According to r²SCAN with HSE06 band edges, the H-terminated diamond (110)–Nb3Au interface (remark: this method failed its lab check) has an n-type SBH of 4.84 eV and a p-type SBH of 0.46 eV. At the a dielectric-dependent hybrid + SOC level, SrTiO3/PbHf0.5Ti0.5O3 on SrTiO3(001) (remark: this method failed a lab check: barrier for electrons) shows a conduction band lineup (second layer measured from the first layer) of 0.505 eV. According to r²SCAN+rVV10, F-43m AlP(110) on P2/c Lu2WO6(001) has a separation work of 2.05 J/m^2, a closest atomic contact across the interface of 1.77 Å and an interfacial dipole energy of 1.24 eV. According to r2SCAN meta-GGA, Ta2Si on Si(001), with segregated Ge has an interface energy per unit area of 1.48 J/m^2.